Ca2Ta2O7 [Imma] was studied in r²SCAN, where its density equals 6.46 g cm⁻³, its energy above the convex hull of competing phases equals 21 meV per atom and its crystal binding energy relative to isolated atoms equals 6.94 eV atom⁻¹. NaCa2Ga2N2F [Cmcm] was studied in r²SCAN, where its density equals 3.94 g cm⁻³, its energy above the convex hull of competing phases equals 178 meV per atom, its crystal binding energy relative to isolated atoms equals 3.88 eV atom⁻¹ and its DOS at E_F equals 0.12 per eV per atom. Within r²SCAN, the (010) surface of CoZn [C2221] is found to have a surface energy γ of 1.83 J m-2. HfSn2O6 [P4_2/mnm] was studied in r²SCAN, where its theoretical bandgap energy equals 3.09 eV.